[DFT-PBEsol] Fe8Ga2AlZn (P-1): Fe4GaAl–Fe4GaZn mixing energy (C2/m endmembers as reference) = -0.801 meV per atom, Poisson's ratio (Hill) = 0.325, polycrystalline longitudinal sound velocity = 5.833 km/s, transverse acoustic velocity vT in polycrystalline form = 2.971 km/s, elastic Debye temperature θD = 435.7 K